First-principles data

At the HSE06 on r2SCAN geometries level, an O atom (bonded to 2 Ga and 1 Zn at 1.80 to 1.97 Å) in non-crystalline InGaZnO4 formed by cooling at 270 kelvin per picosecond (no defects, quench #3) (remark: such values missed their lab check; a learned potential made the glass) shows a C_Q(¹⁷O) of 5.25 MHz.